Simulation summary

Ge2N2O [Cm], Cd_Ge defect, 1 in 12 by hybrid DFT (HSE06) -> cell parameter a 5.825 angstrom, cell parameter along the b axis 9.558 angstrom, c-axis lattice parameter 5.186 angstrom, average bond length at the dopant site (4 nearest neighbors) 2.160 angstrom, lattice volume change on a per-atom basis 3.906 %
YNiSiN, (100) film, about 7 Å thick (on the ordered crystal's own axes), with Fe for the outermost Ni by hybrid DFT (HSE06) -> magnetic moment per atom 0.25 μ_B/atom
AlPtMo6 [P-4m2], Mo_Pt^{0} defect, 32-atom cell, from the pure elements by SevenNet-0 (machine-learned potential) -> formation energy E_f 0.73 eV
Rh5VSc2B2 [P4/mbm], Rh_V^{0} defect, 40-atom cell, from the pure elements by r²SCAN+rVV10 -> formation energy E_f 1.26 eV
ordered In0.2Al0.8P [I-4], (100) surface, 8.8 Å film by hybrid DFT (HSE06) -> surface formation energy 1.63 J/m²
ScYSb [P4/nmm], (100) surface, 10.7 Å film by DFT (r2SCAN) -> WF 3.55 eV
Rb2NaCuF6 [Fm-3m] by DFT (r2SCAN) -> highest spin magnetic moment among all atomic sites 1.156 Bohr magnetons
Cd2SPo [I-42d], (110) surface, 4.4 Å film by DFT (r2SCAN) -> surface formation energy 0.23 J/m²
ZrTl2F6 [P-3m1], (10-10) surface, 5.3 Å film by vdW-DF3-opt2 (remark: doubtful: it includes the strain energy of another functional's geometry) -> surface formation energy 0.23 J/m²
GaZnFe4 [C2/m] by PET-OMat-S (machine-learned potential) -> bulk modulus B 139 GPa
L12 PdCu3 [Pm-3m], Cr substituting for Pd, 1 in 8 by DFT (r2SCAN) -> cell parameter a 3.674 angstrom, average bond length at the dopant site (12 nearest neighbors) 2.596 angstrom, lattice volume change on a per-atom basis 0.141 %
rock-salt TiC [Fm-3m], Ce substituting for Ti, 1 in 16 by SOGGA11 -> average DOS within approximately ±0.4 eV of the Fermi level 0.194 states/eV per atom
Y4AgSeS2 [P2/m], neutral Se-on-S antisite (site 1 of 2), 32-atom cell, from the pure elements by MACE-MPA-0 (machine-learned potential) -> formation energy E_f 0.46 eV
Ga4As3Sb [P1], Fe substituting for Ga (site 8 of 8), 1 in 16 by DFT (PBEsol) (remark: doubtful: the moment doesn't fit the electron count, so bands are partly filled on this k-mesh) -> total spin magnetic moment of the cell 3.143 Bohr magnetons, highest spin magnetic moment among all atomic sites 2.706 Bohr magnetons
Sn2AuPtSr, (100)-oriented film, about 9 Å thick (on the ordered crystal's own axes) by DFT (r2SCAN) (remark: doubtful) -> average DOS within approximately ±0.2 eV of the Fermi level 0.505 states/eV per atom
CdSr2O3 [Immm], O_i^{0} defect, 30-atom cell by DFT (r2SCAN) -> displacement d_max of the most displaced host atom 0.708 angstrom